With DFT (PBEsol), we obtain for Na_Li^0 in NaLiNb2O6 (R3, rhombohedral) (40-atom supercell, elemental reference states) a formation enthalpy of 0.37 eV.
Calculations on V_C^0 (site 2 of 2) in ordered Si2.5Ge1.5C (R3m, rhombohedral) (30-atom supercell, elemental reference states) with PET-OMat-S (machine-learned potential) yield a formation enthalpy of -1.02 eV.
With MACE-MPA-0 (machine-learned potential), we obtain for a neutral Ga vacancy (next to 1 Ga, 2 S and 1 Se) in a sheet of Ga2SeS (36-atom cell, from the pure elements) a formation enthalpy of 2.18 eV.
With rev-vdW-DF2, we obtain for Te_i^0 in WSeTe (P63mc, hexagonal) (24-atom supercell, elemental reference states) (remark: doubtful: the cell, or its vacuum, may be too small for this result) a formation enthalpy of 4.23 eV.
Calculations on a neutral O interstitial in GaAs (P3m1) (36-atom cell, Ga-rich) with DFT (PBEsol) yield a formation enthalpy of -0.89 eV.
With DFT (PBE), we obtain for Ge_Si^0 (site 1 of 2) in Si2GeN4 (P21/m, monoclinic) (28-atom supercell, elemental reference states) a formation enthalpy of 2.57 eV.
With DFT (PBEsol), we obtain for V_Au^0 in FeSi-type AuBe (Be-rich limit, 32-atom supercell) (remark: doubtful) a formation enthalpy of 1.26 eV.
Calculations on V_Si^0 (next to 3 Ge, 2 Si and 5 W) in ordered WGe0.5Si1.5 (Amm2, orthorhombic) (36-atom supercell, elemental reference states) with DFT (PBE) yield a formation enthalpy of 1.87 eV.
With PET-OMat-S+D3(BJ) (machine-learned potential), we obtain for a neutral Si vacancy (site 2 of 3) in SnSi3C4 (P3m1) (under -1.5% of biaxial strain in the (0001) plane (on the ordered crystal's own axes), 32-atom cell, from the pure elements) a formation enthalpy of 7.25 eV.
Calculations on P_i^0 in ordered GaP0.5As0.5 (R3m, rhombohedral) (32-atom supercell, elemental reference states) with rSCAN (remark: doubtful: it includes the strain energy of another functional's geometry) yield a formation enthalpy of 4.33 eV.
With MACE-MPA-0 (machine-learned potential), we obtain for a neutral Cu interstitial in Cu (Fm-3m) (27-atom cell, from the pure elements) a formation enthalpy of 4.05 eV.
With MACE-MPA-0 (machine-learned potential), we obtain for V_Sb^0 in PbSb2O6-type strontium metaantimonate (P-31m, trigonal) (27-atom supercell, elemental reference states) a formation enthalpy of 13.43 eV.
Calculations on Si_C^0 in Ti5Si3C (P63/mcm, hexagonal) (36-atom supercell, elemental reference states) with PET-MAD-S 1.6 (machine-learned potential) yield a formation enthalpy of 1.75 eV.
Calculations on V_Mg^0 in MgCdSSe (P3m1, trigonal) (36-atom supercell, elemental reference states) with rev-vdW-DF2 (remark: doubtful: it includes the strain energy of another functional's geometry) yield a formation enthalpy of 5.19 eV.
Calculations on a neutral Nb vacancy in Li2TaNbO6 (R3) (40-atom cell, from the pure elements) with DFT (PBEsol) yield a formation enthalpy of 17.89 eV.
Calculations on Be_Mg^0 in MgBe2As2 (P-3m1, trigonal) (45-atom supercell, elemental reference states) with r2SCAN meta-GGA yield a formation enthalpy of 1.94 eV.